DFT results

r²SCAN gives BaMg2Al (Cmcm) an ε_2^inter(3 eV) of 7.7 and an ε_2^inter(5 eV) of 3.1.

r²SCAN predicts that ScMgPtZn (F-43m) has an ε_2^inter(3 eV) of 8.5 and an ε_2^inter(5 eV) of 7.7.

r²SCAN+rVV10 predicts that In2HfS3 (P21/m) has an ε_2^inter(0.5 eV) of 0.84, an ε_2^inter(0.75 eV) of 0.79, an ε_2^inter(1 eV) of 0.56, an ε_2^inter(1.25 eV) of 1.4, an ε_2^inter(1.5 eV) of 8.9 and an ε_2^inter(2 eV) of 11.

r²SCAN gives ZrRhSn (P-62m) an ε_2^inter(3 eV) of 19 and an ε_2^inter(5 eV) of 9.3.

r²SCAN gives Sc2Cu2Zn (Immm) an ε_2^inter(3 eV) of 6.9 and an ε_2^inter(5 eV) of 9.0.

r²SCAN predicts that MgPt2Zn2Ga2 (R-3m) has an ε_2^inter(0.5 eV) of 40, an ε_2^inter(0.75 eV) of 55, an ε_2^inter(1 eV) of 38, an ε_2^inter(1.25 eV) of 26, an ε_2^inter(1.5 eV) of 18 and an ε_2^inter(2 eV) of 7.8.

r²SCAN+rVV10 gives In2AlSe4 (I-42m) an ε_2^inter(3 eV) of 3.4 and an ε_2^inter(5 eV) of 8.3.

r²SCAN predicts that Na2ZnSn3 (Cm) has an ε_2^inter(0.5 eV) of 25, an ε_2^inter(0.75 eV) of 18, an ε_2^inter(1 eV) of 21, an ε_2^inter(1.25 eV) of 22, an ε_2^inter(1.5 eV) of 24 and an ε_2^inter(2 eV) of 24.

r²SCAN predicts that CaLa2Ga6 (P6/mmm) has an ε_2^inter(3 eV) of 15 and an ε_2^inter(5 eV) of 9.3.

r²SCAN gives Y4Ni2C5 (Pmm2) an ε_2^inter(0.5 eV) of 15, an ε_2^inter(0.75 eV) of 9.8, an ε_2^inter(1 eV) of 9.5, an ε_2^inter(1.25 eV) of 10, an ε_2^inter(1.5 eV) of 15 and an ε_2^inter(2 eV) of 14.

r²SCAN gives Co2Al3 (I4/mmm) an ε_2^inter(0.5 eV) of 21, an ε_2^inter(0.75 eV) of 12, an ε_2^inter(1 eV) of 15, an ε_2^inter(1.25 eV) of 18, an ε_2^inter(1.5 eV) of 17 and an ε_2^inter(2 eV) of 16.

r²SCAN predicts that AgAu2 (P-3m1) has an ε_2^inter(0.5 eV) of 43, an ε_2^inter(0.75 eV) of 34, an ε_2^inter(1 eV) of 15, an ε_2^inter(1.25 eV) of 6.0, an ε_2^inter(1.5 eV) of 3.3 and an ε_2^inter(2 eV) of 2.4.

r²SCAN predicts that Sr5In5Si (P-6m2) has an ε_2^inter(0.5 eV) of 21, an ε_2^inter(0.75 eV) of 21, an ε_2^inter(1 eV) of 33, an ε_2^inter(1.25 eV) of 39, an ε_2^inter(1.5 eV) of 32 and an ε_2^inter(2 eV) of 21.

r²SCAN predicts that La2RhIrGa (P4/nmm) has an ε_2^inter(0.5 eV) of 32, an ε_2^inter(0.75 eV) of 32, an ε_2^inter(1 eV) of 21, an ε_2^inter(1.25 eV) of 28, an ε_2^inter(1.5 eV) of 31 and an ε_2^inter(2 eV) of 23.

r²SCAN predicts that BaRuGaP (P4/nmm) has an ε_2^inter(3 eV) of 9.1 and an ε_2^inter(5 eV) of 6.6.

r²SCAN gives Y2PdSi3 (Imm2) an ε_2^inter(0.5 eV) of 29, an ε_2^inter(0.75 eV) of 21, an ε_2^inter(1 eV) of 26, an ε_2^inter(1.25 eV) of 28, an ε_2^inter(1.5 eV) of 23 and an ε_2^inter(2 eV) of 14.

r²SCAN predicts that Rh7In3 (C2/m) has an ε_2^inter(3 eV) of 13 and an ε_2^inter(5 eV) of 6.6.

r²SCAN predicts that Mg2Co5GaB2 (P4/mbm) has an ε_2^inter(3 eV) of 10 and an ε_2^inter(5 eV) of 8.0.

r²SCAN gives Ca8Au2In (C2/m) an ε_2^inter(3 eV) of 3.5 and an ε_2^inter(5 eV) of 3.7.

r²SCAN predicts that Mg5Rh6In (Immm) has an ε_2^inter(0.5 eV) of 34, an ε_2^inter(0.75 eV) of 19, an ε_2^inter(1 eV) of 12, an ε_2^inter(1.25 eV) of 9.7, an ε_2^inter(1.5 eV) of 11 and an ε_2^inter(2 eV) of 13.

r²SCAN predicts that TiTaB4 (I-4m2) has an ε_2^inter(3 eV) of 12 and an ε_2^inter(5 eV) of 8.4.

r²SCAN predicts that AgAu3Ga (P21/m) has an ε_2^inter(3 eV) of 6.9 and an ε_2^inter(5 eV) of 5.0.

r²SCAN predicts that La2YGa2 (P4/mbm) has an ε_2^inter(3 eV) of 8.7 and an ε_2^inter(5 eV) of 11.

r²SCAN gives Mn3Co3Ga2 (Pmmm) an ε_2^inter(0.5 eV) of 43, an ε_2^inter(0.75 eV) of 48, an ε_2^inter(1 eV) of 40, an ε_2^inter(1.25 eV) of 35, an ε_2^inter(1.5 eV) of 27 and an ε_2^inter(2 eV) of 19.